Calculated properties

Within DFT-HSE06, the oxygen-vacancy–sulfur complex near the interface of a-Al<sub>2</sub>O<sub>3</sub>-capped β-Ga<sub>2</sub>O<sub>3</sub>(-201) (β-Ga<sub>2</sub>O<sub>3</sub>, 1.1 Å from interface 1) (remark: one site in one model; this method missed its lab check) is found to have an isotropic 33S hyperfine splitting constant of the atom bearing the most spin density, in the +1 charge state of 51.0 MHz.